We ran r2SCAN meta-GGA on Na3Y(CO3)3 in Ama2 and found that its electrons per atom (filled shells, Y 4d) is 1.1, its band centre from the valence band top (filled shells, Y 4d) is -3.62 eV, its electrons per atom (filled shells, C 2p) is 1.4, its band centre from the valence band top (filled shells, C 2p) is -5.78 eV, its electrons per atom (filled shells, O 2p) is 4.8 and its band centre from the valence band top (filled shells, O 2p) is -2.95 eV.

We ran r2SCAN meta-GGA on Sc6CuZn3 in P21/m and found that its electrons per atom (filled shells, Sc 3d) is 2.0, its band centre from the Fermi level (filled shells, Sc 3d) is -1.37 eV, its electrons per atom (filled shells, Cu 3d) is 9.6, its band centre from the Fermi level (filled shells, Cu 3d) is -3.43 eV, its electrons per atom (filled shells, Zn 3d) is 9.9 and its band centre from the Fermi level (filled shells, Zn 3d) is -7.19 eV.

We ran r2SCAN meta-GGA on spinel MnSc2Se4 and found that its electrons per atom (filled shells, Mn 3d) is 5.3, its band centre from the valence band top (filled shells, Mn 3d) is -2.85 eV, its electrons per atom (filled shells, Sc 3d) is 1.6, its electrons per atom (filled shells, Se 4p) is 4.9 and its band centre from the valence band top (filled shells, Se 4p) is -2.33 eV.

When BiFe2CmO6 in Pmc21 is calculated with r²SCAN+U, the electrons per atom (filled shells, Cm 6d) is 1.2, the band centre from the valence band top (filled shells, Cm 6d) is -3.30 eV, the electrons per atom (filled shells, Cm 5f) is 7.1, the band centre from the valence band top (filled shells, Cm 5f) is -0.84 eV, the electrons per atom (filled shells, O 2p) is 5.0 and the band centre from the valence band top (filled shells, O 2p) is -2.77 eV.